Simulation summary

tetragonal Cl4H2Mg3(1 0 0) surface [I4/mmm, #139] (d_slab = 10.9 Å) was studied in GGA-PBEsol, where its surface energy equals 0.19 J/m2.

tetragonal CdTe2Zn(1 1 0) surface [I-42d, #122] (d_slab = 8.9 Å) was studied in bond-order (force field), where its surface energy equals 0.65 J/m2.

Within PET-OMat-S (machine-learned potential), the (001) surface of C54 TiSi2 [Fddd] (10.6 Å film) is found to have a surface energy of 1.71 J/m2.

Within PBE+D3(BJ), the (100) surface of Al5P4As [I-4] (17.4 Å film) (remark: doubtful: it includes the strain energy of another functional's geometry) is found to have a surface energy of 1.72 J/m2.